the aqueous conversion of [Zn(C6H12NO4)(H2O)2]⁺ (distorted octahedral, singlet, ligand bound by 2 alcohol OH, 1 amine N and 1 carboxyl O, protonated at coordinated alcohol O ×2) to [Zn(C6H12NO4)(H2O)3]⁺ (octahedral, singlet, ligand bound by 1 alcohol OH, 1 amine N and 1 carboxyl O, protonated at alcohol O and coordinated alcohol O), balanced by liquid water; ligand, in any protonation state: bicinate by LC-ωPBE-D3(BJ)/SMD//B3LYP-D4 with no outer waters (remark: not checked against measurements) -> ΔG⦵ at 25 °C 28.7 kJ mol⁻¹
the aqueous conversion of [Sr(C2O4)(OH)(H2O)5]⁻ (distorted dodecahedral, singlet, ligand bound by 2 carboxyl O) to [Sr(C2O4)(OH)(H2O)6]⁻ (square antiprismatic, singlet, ligand bound by 1 carboxyl O), balanced by liquid water; ligand, in any protonation state: oxalate by LC-ωPBE-D3(BJ)/SMD//B3LYP-D4 with no outer waters (remark: not checked against measurements) -> ΔG⦵ at 25 °C 15.6 kJ mol⁻¹
aqueous conversion of [Cu(C2H6O2)(H2O)2]⁺ (distorted T-shaped, singlet, ligand bound by 1 alcohol OH, protonated at alcohol O and coordinated alcohol O) to [Cu(C2H6O2)(H2O)]⁺ (T-shaped, singlet, ligand bound by 2 alcohol OH, protonated at coordinated alcohol O ×2), balanced by liquid water; ligand, in any protonation state: ethylene glycol by ωB97M-V/SMD//B3LYP-D4 with no outer waters (remark: not checked against measurements) -> ΔG⦵ at 25 °C -7.0 kJ mol⁻¹
aqueous conversion of [VO(C2H4NO2)(H2O)3]⁺ (distorted octahedral, doublet, ligand bound by 1 amine N and 1 carboxyl O) to [VO(C2H4NO2)(H2O)2]⁺ (square pyramidal, doublet, ligand bound by 1 amine N and 1 carboxyl O), balanced by liquid water; ligand, in any protonation state: glycinate by LC-ωPBE-D3(BJ)/SMD//B3LYP-D4 with no outer waters (remark: not checked against measurements) -> ΔG⦵ at 25 °C 6.4 kJ mol⁻¹
aqueous conversion of [Ce(CH4N2O)(H2O)7]³⁺ (dodecahedral, doublet, ligand bound by 1 carbonyl O) to [Ce(CH4N2O)(H2O)6]³⁺ (capped trigonal prismatic, doublet, ligand bound by 1 carbonyl O), balanced by liquid water; ligand, in any protonation state: urea by PBE0-D3(BJ)/SMD//B3LYP-D4 with no outer waters (remark: not checked against measurements) -> ΔG⦵ at 25 °C 4.6 kJ mol⁻¹